{"formula": "4H-carborundum", "case": "Sc replacing Si next to Cl replacing C (ScSi–ClC), 4H polytype, charge +1, spin 1/2, on the quasi-cubic site of C and the quasi-cubic site of Si, about Cs symmetry, nucleus: Si with 4 C at 1.87 to 1.90 Å, 3.15 Å from the atom with the most spin, mean of 2 alike", "xc": "PBEsol on HSE06 geometries", "remark": "the isotropic part lacks core polarization", "A_iso(²⁹Si) [MHz]": -31.0, "anisotropic part b of the silicon-29 hyperfine interaction (where A∥ = a + 2b) [MHz]": -1.39}
{"formula": "elemental silicon-I", "case": "substitutional Zn next to substitutional S (ZnSi–SSi), charge +1, spin 1/2, about Cs symmetry, nucleus: Si with 4 Si at 2.35 to 2.36 Å, 3.81 Å from the atom with the most spin, mean of 2 alike, the higher in isotropic coupling's size of 2 such", "xc": "r2SCAN on HSE06 geometries", "remark": "probably depends on the cell's size; the isotropic part lacks core polarization", "A_iso(²⁹Si) [MHz]": -7.10, "anisotropic part b of the silicon-29 hyperfine interaction (where A∥ = a + 2b) [MHz]": -2.77}
{"formula": "β-trisilicon tetranitride", "sg": "P63/m, No. 176", "case": "Rh replacing Si (RhSi), charge -1, spin 1, about C1 symmetry, nucleus: Si with 4 N at 1.66 to 1.76 Å, 2.91 Å from the atom with the most spin", "xc": "PBEsol on HSE06 geometries", "remark": "the isotropic part lacks core polarization", "A_iso(²⁹Si) [MHz]": -5.66, "anisotropic part b of the silicon-29 hyperfine interaction (where A∥ = a + 2b) [MHz]": 0.58}